First-principles data

MnV2O7 [P21] was studied in r2SCAN+U, where its net spin moment equals 0.00 μB/atom.
Within hybrid DFT (HSE06), Rh4GeO8 [F-43m] is found to have a net spin moment of 0.00 μB/atom.
Within DFT (r2SCAN), Ca7Ag24BeF48 [Cm] (remark: the magnetic order is undecided) is found to have a net spin moment of 0.05 μB/atom.
Within DFT (r2SCAN), TiTa2Nb2Ni14Te [I4mm] is found to have a net spin moment of 0.00 μB/atom.
Within r2SCAN+D4, HfTe3 [P2_1/m] is found to have a net spin moment of 0.00 μB/atom.
Within r2SCAN+rVV10, Rb2Mg2BrCl5 [P4/mmm] is found to have a net spin moment of 0.00 μB/atom.
Ni2HfRe3O12 [Cmmm] was studied in DFT (r2SCAN), where its net spin moment equals 0.06 μB/atom.
Y3Hf3TiN8 [R-3m] was studied in DFT (r2SCAN), where its net spin moment equals 0.00 μB/atom.